{"compound": "orthorhombic Co(H2PO2)Cl·H2O", "space_group": "Pbca, No. 61", "method": "r2SCAN+U+rVV10", "mass density [g/cm3]": 2.64, "energy relative to competing phases [meV atom⁻¹]": 15}
{"compound": "orthorhombic Hf3Rh4Si4", "space_group": "Immm, No. 71", "method": "DFT (r2SCAN)", "mass density [g/cm3]": 10.41, "energy relative to competing phases [meV atom⁻¹]": 26, "E_coh per atom [eV atom⁻¹]": 6.46, "Fermi-level density of states [per eV per atom]": 0.45}
{"compound": "monoclinic Pb2YSbO6", "space_group": "P2_1/c, No. 14", "method": "DFT (r2SCAN)", "mass density [g/cm3]": 8.36, "energy relative to competing phases [meV atom⁻¹]": 18, "E_coh per atom [eV atom⁻¹]": 4.97}
{"compound": "SmNi2As2", "space_group": "I4/mmm", "method": "DFT (r2SCAN)", "mass density [g/cm3]": 8.52, "energy relative to competing phases [meV atom⁻¹]": 30, "Fermi-level density of states [per eV per atom]": 0.35}
{"compound": "tetragonal Mn2Fe2Rh5Hg3", "space_group": "I-4m2, No. 119", "method": "DFT (r2SCAN)", "mass density [g/cm3]": 11.52, "energy relative to competing phases [meV atom⁻¹]": 50, "E_coh per atom [eV atom⁻¹]": 3.91, "Fermi-level density of states [per eV per atom]": 0.52}
{"compound": "trigonal PbPa2O6", "space_group": "P-31m, No. 162", "method": "DFT (r2SCAN)", "mass density [g/cm3]": 8.23, "energy relative to competing phases [meV atom⁻¹]": 134, "E_coh per atom [eV atom⁻¹]": 6.77}
{"compound": "HfTi2TaVC5", "space_group": "Cm", "method": "DFT (r2SCAN)", "mass density [g/cm3]": 8.87, "energy relative to competing phases [meV atom⁻¹]": 77, "E_coh per atom [eV atom⁻¹]": 7.48, "Fermi-level density of states [per eV per atom]": 0.31}
{"compound": "monoclinic MgAl2SnN4", "space_group": "Pc, No. 7", "method": "DFT (r2SCAN)", "mass density [g/cm3]": 4.39, "energy relative to competing phases [meV atom⁻¹]": 9, "E_coh per atom [eV atom⁻¹]": 4.97}
{"compound": "triclinic Al4Nb3O14", "space_group": "P-1, No. 2", "method": "DFT (r2SCAN)", "mass density [g/cm3]": 4.82, "energy relative to competing phases [meV atom⁻¹]": 73, "E_coh per atom [eV atom⁻¹]": 6.47}
{"compound": "Zn5Al18O32", "space_group": "P-42m", "method": "hybrid DFT (HSE06)", "mass density [g/cm3]": 4.23}
{"compound": "hexagonal Ni2SnTe2", "space_group": "P6_3/mmc, No. 194", "method": "DFT (r2SCAN)", "mass density [g/cm3]": 7.64, "energy relative to competing phases [meV atom⁻¹]": -29, "E_coh per atom [eV atom⁻¹]": 3.67, "Fermi-level density of states [per eV per atom]": 0.64}
{"compound": "monoclinic LiCuO2", "space_group": "C2/m, No. 12", "method": "DFT (r2SCAN)", "mass density [g/cm3]": 4.58, "energy relative to competing phases [meV atom⁻¹]": 26, "E_coh per atom [eV atom⁻¹]": 4.04}
{"compound": "monoclinic AgC2O2", "space_group": "P2_1/c, No. 14", "method": "r2SCAN+rVV10", "mass density [g/cm3]": 4.61, "energy relative to competing phases [meV atom⁻¹]": 432, "E_coh per atom [eV atom⁻¹]": 5.26}
{"compound": "K2NiF4-type Sr2SnO4", "space_group": "I4/mmm, No. 139", "method": "DFT (r2SCAN)", "mass density [g/cm3]": 5.72, "energy relative to competing phases [meV atom⁻¹]": 6, "E_coh per atom [eV atom⁻¹]": 5.24}
{"compound": "IrSn4", "space_group": "P3121", "system": "no spin", "method": "DFT (r2SCAN)", "mass density [g/cm3]": 9.49, "E_coh per atom [eV atom⁻¹]": 4.20, "Fermi-level density of states [per eV per atom]": 0.252}
{"compound": "orthorhombic CsLa2AgSe4", "space_group": "Cmcm, No. 63", "method": "r2SCAN+rVV10", "mass density [g/cm3]": 5.57, "energy relative to competing phases [meV atom⁻¹]": -4, "E_coh per atom [eV atom⁻¹]": 4.73}
{"compound": "CsRbSi2Te4", "space_group": "Fmm2", "method": "DFT (r2SCAN)", "mass density [g/cm3]": 3.70, "energy relative to competing phases [meV atom⁻¹]": 42, "E_coh per atom [eV atom⁻¹]": 3.11}
{"compound": "La2Co9Si", "space_group": "Immm", "method": "DFT (r2SCAN)", "mass density [g/cm3]": 7.85, "energy relative to competing phases [meV atom⁻¹]": 120, "E_coh per atom [eV atom⁻¹]": 4.64, "Fermi-level density of states [per eV per atom]": 0.90}
{"compound": "orthorhombic BaSi4O9", "space_group": "Pbcm, No. 57", "method": "DFT (r2SCAN)", "mass density [g/cm3]": 3.15, "energy relative to competing phases [meV atom⁻¹]": 18, "E_coh per atom [eV atom⁻¹]": 6.40}
{"compound": "monoclinic Ag8HgV7F48", "space_group": "P2_1/m, No. 11", "method": "DFT (r2SCAN)", "mass density [g/cm3]": 4.08, "energy relative to competing phases [meV atom⁻¹]": 32, "E_coh per atom [eV atom⁻¹]": 3.92, "Fermi-level density of states [per eV per atom]": 0.00}
{"compound": "orthorhombic AgTaO3", "space_group": "Pnma, No. 62", "method": "DFT (r2SCAN)", "mass density [g/cm3]": 9.23, "energy relative to competing phases [meV atom⁻¹]": 0, "E_coh per atom [eV atom⁻¹]": 6.07, "expt.": "AgTaO3 (perovskite type): density 9.244 g/cm³ (X-ray cell volume)"}
{"compound": "monoclinic Ag3Al5S9", "space_group": "Cc, No. 9", "method": "r2SCAN+rVV10", "mass density [g/cm3]": 3.48, "energy relative to competing phases [meV atom⁻¹]": 55, "E_coh per atom [eV atom⁻¹]": 4.24}
{"compound": "rhombohedral KBa3Ir6O19", "space_group": "R3, No. 146", "method": "DFT (r2SCAN)", "mass density [g/cm3]": 7.56, "energy relative to competing phases [meV atom⁻¹]": 13, "E_coh per atom [eV atom⁻¹]": 5.01, "Fermi-level density of states [per eV per atom]": 0.22}
{"compound": "orthorhombic WFePt2", "space_group": "Pmmn, No. 59", "method": "DFT (r2SCAN)", "mass density [g/cm3]": 18.17, "energy relative to competing phases [meV atom⁻¹]": 37, "E_coh per atom [eV atom⁻¹]": 6.26, "Fermi-level density of states [per eV per atom]": 0.44}
{"compound": "Ti2V2O9", "space_group": "C2/m", "method": "r2SCAN+rVV10", "mass density [g/cm3]": 3.60, "energy relative to competing phases [meV atom⁻¹]": 48, "E_coh per atom [eV atom⁻¹]": 6.35}
{"compound": "Mg4W3O12(O2)", "space_group": "C2/c", "method": "r2SCAN+U", "mass density [g/cm3]": 6.17, "energy relative to competing phases [meV atom⁻¹]": 88}
{"compound": "monoclinic KZr30Ge6Si2N10Te4", "space_group": "P2/m, No. 10", "method": "DFT (r2SCAN)", "mass density [g/cm3]": 6.47, "energy relative to competing phases [meV atom⁻¹]": 16, "E_coh per atom [eV atom⁻¹]": 6.22, "Fermi-level density of states [per eV per atom]": 0.38}
{"compound": "Sr4PdSe3", "space_group": "R-3m", "method": "DFT (r2SCAN)", "mass density [g/cm3]": 4.70, "energy relative to competing phases [meV atom⁻¹]": 67, "E_coh per atom [eV atom⁻¹]": 4.22}
{"compound": "orthorhombic CsRbBa3IrTa3O13", "space_group": "Amm2, No. 38", "method": "r2SCAN+rVV10", "mass density [g/cm3]": 8.13, "energy relative to competing phases [meV atom⁻¹]": 2, "E_coh per atom [eV atom⁻¹]": 6.44}
{"compound": "monoclinic ZnSiO2(OH)2", "space_group": "C2, No. 5", "method": "r2SCAN+D4", "mass density [g/cm3]": 3.29, "energy relative to competing phases [meV atom⁻¹]": 74}
{"compound": "rock-salt NaF", "method": "r2SCAN+rVV10", "mass density [g/cm3]": 2.92, "energy relative to competing phases [meV atom⁻¹]": -625, "E_coh per atom [eV atom⁻¹]": 3.99, "expt.": "density 2.79 g/cm³ (cubic, single crystal, 298 K), cohesive energy 182 kcal/mol"}
{"compound": "tetragonal YMn2B2C", "space_group": "I4/mmm, No. 139", "method": "DFT (r2SCAN)", "mass density [g/cm3]": 5.30, "energy relative to competing phases [meV atom⁻¹]": 99, "E_coh per atom [eV atom⁻¹]": 5.48, "Fermi-level density of states [per eV per atom]": 0.33}